DFT results

According to MACE-MPA-0 (machine-learned potential), Ca2 Cl3 O2 (C2/m, monoclinic) (uniaxial strain ε = -2% along [100]) (remark: doubtful: it relaxed to a cell whose proportions differ from the given one's by over 8%) has a strain energy per atom of 0.959 meV per atom and a σ_uniaxial (tensile > 0) of -0.667 GPa.
At the r²SCAN level, Be1 C1 N2 (I-4m2, tetragonal) (uniaxial strain ε = +1% along [001]) shows a strain energy per atom of 1.173 meV per atom and a σ_uniaxial (tensile > 0) of 4.166 GPa.
At the HISS level, Ag3 As1 Se4 (P-43m, cubic) (-0.8% isotropic strain within the (111) plane) shows a strain energy per atom of 0.696 meV per atom and a mean in-plane normal stress in the tension-positive convention of -0.533 GPa.
At the DFT-LDA level, Ga2 N1 P1 (R3m, rhombohedral) (-3% isotropic strain within the (0001) plane) shows a strain energy per atom of 21.92 meV per atom and a mean in-plane normal stress in the tension-positive convention of -7.966 GPa.
According to MS0, NiAs-type MgSe (P63/mmc) (-1.5% biaxial strain in the (0001) plane) has a strain energy per atom of 4.839 meV per atom and a mean in-plane normal stress in the tension-positive convention of -2.485 GPa.
At the GFN1-xTB (tight binding) level, 1T-platinum(IV) sulfide (P-3m1, trigonal) (-1.5% isotropic strain within the (10-10) plane) shows a strain energy per atom of -62.29 meV per atom and a mean in-plane normal stress in the tension-positive convention of 2.737 GPa.
According to GGA-PBEsol, hafnium germanate (HfGeO4) (Cmmm, orthorhombic) (+2% isotropic strain within the (001) plane) has a strain energy per atom of 9.850 meV per atom and a mean in-plane normal stress in the tension-positive convention of 7.289 GPa.
At the GGA-PBEsol level, Cs5 K3 S2 Se2 (Cm, monoclinic) (uniaxial strain ε = -1.2% along [100]) shows a strain energy per atom of 0.249 meV per atom and a σ_uniaxial (tensile > 0) of -0.161 GPa.
According to GGA-PBEsol, intermetallic Ti2Ru3Al (P4/mmm, tetragonal) ((001) biaxial strain, ε∥ = +3.6%, ε⊥ = 0) has a strain energy per atom of 56.04 meV per atom and a mean in-plane normal stress in the tension-positive convention of 16.56 GPa.
At the WC level, Al2Tl2SSe3 (P3m1) (-3% biaxial strain in the (0001) plane, other dimensions held) shows a strain energy per atom of 19.32 meV per atom and a mean in-plane normal stress in the tension-positive convention of -4.768 GPa.
According to MACE-MPA-0+D3(BJ) (machine-learned potential), As1 In3 S3 (Cm, monoclinic) (uniaxial strain ε = +4.5% along [001]) has a strain energy per atom of 7.160 meV per atom and a σ_uniaxial (tensile > 0) of 1.817 GPa.
According to PET-OMat-S (machine-learned potential), scandium gallium aluminum nitride (ScGa2AlN4) (P-42m, tetragonal) (-1.6% isotropic strain within the (100) plane) has a strain energy per atom of 4.111 meV per atom and a mean in-plane normal stress in the tension-positive convention of -3.471 GPa.
According to r²SCAN, intermetallic CuAuSn (I4/mmm, tetragonal) (uniaxial strain ε = +4.5% along [110]) (remark: doubtful) has a strain energy per atom of 6.320 meV per atom.
According to GGA-PBEsol, Zn5S2Se3 (Imm2) (-1.2% uniaxial strain along [010]) has a strain energy per atom of 0.823 meV per atom and a σ_uniaxial (tensile > 0) of -1.047 GPa.
At the r²SCAN level, digallium tritelluride (Ga2Te3) (I4_1md, tetragonal) (+0.75% isotropic strain within the (001) plane) shows a strain energy per atom of 0.746 meV per atom and a mean in-plane normal stress in the tension-positive convention of 0.440 GPa.
At the r²SCAN+D3(BJ)-ATM level, aluminum tetraoxycarbide (Al4CO4) (Cmc2_1, orthorhombic) (uniaxial strain ε = -2% along [010]) shows a strain energy per atom of 2.029 meV per atom and a σ_uniaxial (tensile > 0) of -2.625 GPa.